According to HSE, Sr2RuH6(1 1 0) surface in Fm-3m (5.3 Å film) has a film thickness measured between the outermost atomic centers of 4.686 Å and a smallest interatomic separation of 1.709 Å.
At the HSE level, the (100) surface of RbKCaH4 in I4mm (8.8 Å film) shows a film thickness measured between the outermost atomic centers of 6.953 Å and a smallest interatomic separation of 2.200 Å.
At the HSE level, the (11-20) surface of HCoOCl in P63mc (6.6 Å film) shows a film thickness measured between the outermost atomic centers of 6.166 Å and a smallest interatomic separation of 0.963 Å.
According to HSE, KHBr2(1 0 0) surface in I4/mcm (7.3 Å film) has a film thickness measured between the outermost atomic centers of 6.296 Å and a smallest interatomic separation of 1.498 Å.